We ran PBEsol on silica (SiO2) (space group I4_1/amd) and found that its total energy with respect to the P41212 structure is 126.5 meV atom⁻¹.